CuPtLi (space group #156) by DFT-PBE -> density 10.65 g/cm³, energy above competing phases 154 meV/atom, cohesive energy 3.81 eV/atom, states at Fermi level 0.31 per eV per atom